Si3O4 in No. 14; HSE06; theoretical Eg (direct) 1.374 eV
Mo17O47 in No. 10; r2SCAN (remark: doubtful: it includes the strain energy of another functional's geometry); ΔEf -2.14 eV/atom
C2ClNO in No. 2, under an applied pressure of 0.5 GPa; HSE06+D3; theoretical Eg (direct) 5.096 eV
ordered RuAl1.5Ga0.5 in No. 5; AM05; V/N 13.7 Å³/atom
B2 FeRh in No. 221, keeping the RhGa lattice; PBEsol; theoretical energy gap 0.00 eV
Ag3LiNaKP2 in No. 160, keeping the KNaLiAu3P2 lattice; PBEsol (remark: doubtful); reflectance (589 nm) 39.50 %; extinction coefficient k at 589 nm 1.838
Sn2AuNi3 in No. 194; r2SCAN; lattice constant a 5.101 angstrom; c 8.789 angstrom; D_calc 10.24 g/cm^3; mean nearest-neighbour distance 2.582 angstrom; shortest bond length from Ni to its first coordination sphere 2.550 angstrom; maximum distance from Ni to its first-shell neighbors 2.645 angstrom
Mo5NbN3 in No. 156; PBEsol; V/N 12.0 Å³/atom
AlLaP2O6 in No. 166; r2SCAN; V/N 11.5 Å³/atom
Hf2Sc3N4 in No. 166, ε_[0001] = -1%, uniaxial; r2SCAN+D3(BJ)-ATM; density of states N(E) averaged over approximately EF ± 0.2 eV 0.316 states/eV per atom; ΔE vs. the undeformed cell 1.227 meV/atom; tension-positive uniaxial stress -3.152 GPa
RhYH6 in No. 166; PET-OMat-S (machine-learned potential); second-order elastic constant C44 27.89 GPa; Poisson's ratio νH in the Hill approximation 0.258; vL (polycrystal) 4.887 km/s; transverse elastic wave velocity in the polycrystal 2.793 km/s; Debye temperature from elastic constants 456.9 K
Ag2CuAu9 in No. 65; EAM (force field); V/N 16.5 Å³/atom
ZnSc2Sb4 in No. 115, (001)-plane biaxial strain: -0.8%; PBEsol; V/N 23.2 Å³/atom
Sn3ZrSSe7 in No. 156; HSE06+D3; theoretical energy gap 1.07 eV
NiVZr2Ge2 in No. 115; r2SCAN; net spin moment 0.30 Bohr magnetons per atom
Pt2TaSSe5 in No. 156; rVV10; lowest optical phonon frequency at Γ (imaginary shown as negative) 20.85 cm⁻¹
NbMnSr2O6 in No. 225, I4/mmm before relaxation; PBEsol (remark: doubtful); reflectance (589 nm) 15.11 %; index of refraction at 589 nm 2.232; extinction coefficient k at 589 nm 0.267; index of refraction at 193 nm 1.544; extinction coefficient k at 193 nm 1.150
Zn2Au2Ba3P4 in No. 164, -3% biaxial strain in (0001), no Poisson relaxation; PBEsol; density of states N(E) averaged over approximately EF ± 0.4 eV 0.218 states/eV per atom; direction-averaged in-plane stress σip (positive for tension) -5.634 GPa
YNaKCsCl6 in No. 216; r2SCAN; V/N 30.2 Å³/atom
FeCo in No. 12; rMS-RPBEl; density of states N(E) averaged over approximately EF ± 0.2 eV 1.210 states/eV per atom; Fermi-surface average of vF 2.238 10⁵ m/s; spin polarization P close to the Fermi level -41.85 %; largest local spin magnetic moment μ_spin 2.428 μB [measured: FeCo (ordered CsCl type, Pm-3m): ordered moment 3.05 μB (for Fe, approximate)]
Al2SSe2 in No. 109; M06; theoretical energy gap 4.21 eV
TaTi5Co2 in P-4m2; r2SCAN (remark: doubtful: the cell is unstable against strain in DFT); second-order elastic constant C11 192.5 GPa; second-order elastic constant C12 141.6 GPa; second-order elastic constant C13 130.6 GPa; second-order elastic constant C33 240.5 GPa; second-order elastic constant C44 -34.09 GPa
Pb2BaTe3 in No. 164, (0001)-plane biaxial strain: -0.5%; LDA; electron effective mass m* 0.17 m_e
V2NaS2O in No. 123; PBEsol; net spin moment 0.00 Bohr magnetons per atom
InSeBr in P63mc; LDA; lowest optical phonon frequency at Γ (imaginary shown as negative) 21.35 cm⁻¹
MnAl2TiO6 in R3, -0.5% biaxial strain in the (0001) plane; HSE06 (remark: not the ground state); V/N 9.4 Å³/atom
PtHf3S2Se6 in No. 10, ε_[010] = -1%, uniaxial; PET-OMat-S+D3(BJ) (machine-learned potential); V/N 22.6 Å³/atom
Sc2YLaO6 in No. 123; SCAN; electron effective mass m* 0.62 m_e
BiPbAu in No. 216; r2SCAN; V/N 28.7 Å³/atom
Sb2AsS2 in No. 12, (001)-plane biaxial strain: +1.5%; r2SCAN+D3(BJ); ΔE vs. the undeformed cell 2.532 meV/atom; direction-averaged in-plane stress σip (positive for tension) 1.079 GPa
GaCu3Ca2 in No. 166; BEEF-vdW; V/N 18.9 Å³/atom
Pt3ZrO in Pm-3m, on the lattice of Ti3ZrO; vdW-DF2; bulk modulus 209 GPa